Task: estimate the r2SCAN result for MgScCu2 in Fm-3m ((111) in-plane biaxial strain of +1%) (remark: without LO-TO splitting).
Answer: highest zone-center phonon 279 cm-1

Q: What does MACE-MPA-0 (machine-learned potential) give for Zr2P2O in C2/m (remark: without LO-TO splitting)?
A: The highest zone-center phonon is 561 cm-1.

Task: estimate the HSE06 result for Ge7C in Pm (remark: without LO-TO splitting).
Answer: highest zone-center phonon 626 cm-1

Q: What does LDA give for AuPd2In in P4/mmm (remark: without LO-TO splitting)?
A: The highest zone-center phonon is 197 cm-1.

Q: What does r2SCAN give for Cs2KMoBrF5 in I4mm (remark: without LO-TO splitting)?
A: The highest zone-center phonon is 478 cm-1.

Task: estimate the LDA result for ZnGeO3 in Amm2 (remark: without LO-TO splitting).
Answer: highest zone-center phonon 860 cm-1

Task: estimate the HSE06 result for Nb2Pt in I4/mcm (under 6 GPa) (remark: without LO-TO splitting).
Answer: highest zone-center phonon 287 cm-1

Task: estimate the PET-MAD-S 1.6 (machine-learned potential) result for MgScZr in I4mm (remark: without LO-TO splitting).
Answer: highest zone-center phonon 229 cm-1

Task: estimate the PBEsol result for LuTaO4 in Cmc2_1 (remark: without LO-TO splitting).
Answer: highest zone-center phonon 911 cm-1

Task: estimate the HISS result for WAl5 in R32 (+3.6% uniaxial deformation along [1-100]) (remark: without LO-TO splitting).
Answer: highest zone-center phonon 420 cm-1

Q: What does r2SCAN give for Ti4RhPd in P4/mmm (remark: without LO-TO splitting)?
A: The highest zone-center phonon is 329 cm-1.

Q: What does PBEsol give for Ti2GeSi2 in Immm (remark: without LO-TO splitting)?
A: The highest zone-center phonon is 469 cm-1.